First-principles data

We ran r²SCAN on the (100) face of ZrIr$_{2}$ (Fd$\bar{3}$m) and found that its surface energy is 2.28 J/m2.
When tetragonal Al$_{2}$Au$_{2}$Ce (110) (P4/nmm) is calculated with r²SCAN, the surface energy is 1.38 J/m2.